Q: What does r²SCAN+U+rVV10 give for KCaTiBr6 in C2/c?
A: The E_form is -1.83 eV atom⁻¹.